Simulation summary

According to harmonic transition-state theory on optB88-vdW//rev-vdW-DF2, cleavage of hydrogen from surface-bound CH3C(CH3)CH3, with CH3C(CH2)CH3 and H both staying adsorbed, on RuAl(100) terminated by aluminum (remark: the same calculation in rev-vdW-DF2 missed its lab check on barriers) has a log10(k1/s⁻¹), forward step, T = 200 °C of -0.4, a log10(k1/s⁻¹), forward step, T = 300 °C of 2.1, a log10(k1/s⁻¹), forward step, T = 400 °C of 3.8 and a log10 of the backward rate constant in site⁻¹ s⁻¹ at 300 °C and unit coverages of 3.9. According to hybrid DFT (HSE06), Cu at the Mg position (CuMg) in magnesia (MgO) (lowest-energy configuration for each charge state) (remark: the supercell may bias an open shell's anisotropy; not checked against measurements) has a change in defect formation energy at -1.5% volumetric strain under hydrostatic deformation, charge state 0 of 6 meV, a change in defect formation energy at +1.5% volumetric strain under hydrostatic deformation, charge state 0 of -6 meV, an E_f(ε) − E_f(0) for charge state q = 0, biaxial strain ε = -2% in the (001) plane, most favorable orientation of -119 meV, an E_f(ε) − E_f(0) for charge state q = 0, biaxial strain ε = +2% in the (001) plane, most favorable orientation of -104 meV, a change in defect formation energy at -1% strain under uniaxial stress along [110] for charge state 0, most favorable orientation of -28 meV and a change in defect formation energy at +1% strain under uniaxial stress along [110] for charge state 0, most favorable orientation of -26 meV. At the r2SCAN+rVV10 level, S-site CO substitutional in a freestanding trigonal-prismatic (2H) MoS2 monolayer (remark: such values missed their lab check) shows a charge-state transition level (-/2-) referenced to the VBM of 2.39 eV, a charge-state transition level (-/2-) under the CBM of -0.62 eV and a Fermi-level position of the -1/-2 charge-state transition, with the vacuum level as zero of -3.77 eV. According to r2SCAN+rVV10, the band of the wag of NH2 bonded to Al (mixed with the torsion of NH2 bonded to Al; motion of the slab's own bonds; the 3rd highest in wavenumber of 3 such; 6 modes per cell) on AlN(0001) covered by 3/4 ML NH2 + 1/4 ML NH3 at Al atop sites (cell covering 1.0 square nanometres) (remark: not checked against measurements; the slab has an unscreened polarization field) has an IR band intensity per simulation cell (electric field along the surface normal) of 2.9 km/mol. According to LAK on r2SCAN geometries, an O atom (bonded to 3 In; 2.93 Å from the defect) at an O vacancy holding one H (charge +1; as H on metal; the missing O was bonded to 3 In; nearest metals In at 1.8 Å, In at 2.2 Å, In at 2.3 Å, In at 3.2 Å and In at 3.6 Å) in amorphous In-Ga-Zn oxide (In:Ga:Zn = 10:1:1) (remark: such values missed their lab check; a learned potential made the glass) has a ¹⁷O quadrupolar coupling constant C_Q of 5.38 MHz. According to r2SCAN+rVV10, charge-compensated Fe-doped tetragonal ZrO2 (P42/nmc) with Fe on 18.8% of cation sites and vacancies on 4.69% of O sites (zero external stress, random alloy modelled by one Zr26Fe6O61 SQS) (remark: the tetragonal cell is distorted, and is tetragonal only on average) has an average effective coordination number of Fe of 4.6, an average first-shell bond length of Fe of 1.970 Å, an average effective coordination number of Zr of 6.6, an average first-shell bond length of Zr of 2.144 Å, an average effective coordination number of O of 3.3 and an average first-shell bond length of O of 2.112 Å. At the HSE06 on r2SCAN geometries level, SnO2 (P42/mnm) with Br on 2.08% of the O sites (1.1×10²¹ cm⁻³) (periodic array of neutral dopants, at the undoped r2SCAN lattice, site symmetry m, no spin-orbit coupling) (remark: this method missed its lab check; another form is close in energy, and other methods may prefer it) shows a conductivity effective mass along c (pristine host, rigid-band model, same electron density) of 0.338 m_e and a basal-plane (⊥ c) electron conductivity mass of the pristine host under equivalent rigid-band n-type doping of 0.416 m_e. According to HSE06 on r2SCAN geometries, an O atom (bonded to 3 Ga; 3.01 Å from the defect) at an O vacancy holding two H (charge +2; as one H on metal and a hydroxyl; the missing O was bonded to 4 Ga; nearest metals Ga at 1.8 Å, Ga at 2.0 Å, Ga at 2.2 Å, Ga at 2.2 Å and Ga at 3.3 Å) in a-InGaO (In:Ga = 1:2) (remark: such values missed their lab check; a learned potential made the glass) has a ¹⁷O quadrupolar coupling constant C_Q of -6.17 MHz. At the r2SCAN ΔSCF on r2SCAN+rVV10 geometries level, a Cl atom (bonded to Si of the surface; Cl-surface Si 2.08 Å) of reacted Cl2 (split into 2 × Cl (on Si)) on Si(100)-(2×1) with the dangling bond of every dimer atom saturated by one Cl (adsorbed at a surface density of 0.85 × 10¹⁴ per cm²) (remark: not checked against measurements; other products may be lower) shows a ΔEB(Cl 2p3/2) relative to Cl-bound Cl in Cl2 gas of -3.51 eV, a Cl 2p3/2 XPS shift, initial-state part (ref. Cl bonded to Cl in Cl2 gas) of -0.88 eV and a final-state part of ΔBE(Cl 2p3/2) vs. Cl bonded to Cl in Cl2(g) of -2.63 eV. According to rev-vdW-DF2//r2SCAN+rVV10, the etch step *OH + *OH → *O + H2O(g) (H2O forming from OH and a neighbouring OH; once the site has reacted with 2 HBr) on (001)-oriented tetragonal SrTiO3 with a clean SrO-terminated surface (simulation cell with a 1.21 nm² cross-section parallel to the surface) (remark: not checked against measurements; the initial surface may have a lower form) has a reaction energy including product desorption of 1.37 eV. According to r2SCAN ΔSCF on r2SCAN+rVV10 geometries, a surface Ga atom (bonded to 3 O, and to O of the adsorbate; 2.0 Å below the adsorbate-free surface's top heavy atom) beside intact adsorbed CO2 on clean amorphous InGaZnO4 surface (adsorbed at a surface density of 0.86 × 10¹⁴ per cm²) (remark: its lab check passed, but had no case like this; one small patch, and a learned potential made the glass; a bond of the surface opens) has a Ga 2p3/2 CLS relative to the substrate component of 0.52 eV, an initial-state contribution to the substrate-referenced gallium 2p3/2 binding-energy shift of 0.21 eV and a final-state relaxation term in BE(Ga 2p3/2) − BE(substrate Ga 2p3/2) of 0.31 eV. According to HSE06 on r2SCAN+rVV10 geometries, a free-standing wurtzite (P6_3mc) ZnO(0001) slab with 2 cation layers (2×2 in-plane cell, positive termination decorated with F⁻ and negative termination with H⁺, 2 of each per 36 Å²) (remark: not checked against measurements; sensitive to the arrangement of H; the k-mesh can miss a band edge) has an electron affinity from the bulk CBM at the positive polar surface of 5.14 eV and a χ (bulk CBM, P⁻ surface) of 3.53 eV.